We ran EAM (force field) on Pd (Fm-3m, no. 225) and found that its longitudinal speed of sound in a polycrystal is 4.659 km/s, its transverse speed of sound in a polycrystal is 2.028 km/s and its elastic Debye temperature is 278.2 K. Experiment gives it a longitudinal speed of sound of 4540 m/s (fcc, 293 K), a transverse speed of sound of 1900 m/s (fcc) and a Debye temperature of 273 K (bulk value).
When BaSrMg4Sb4 (C2/m) is calculated with GGA-PBEsol, the longitudinal speed of sound in a polycrystal is 4.141 km/s, the transverse speed of sound in a polycrystal is 2.445 km/s and the elastic Debye temperature is 257.6 K.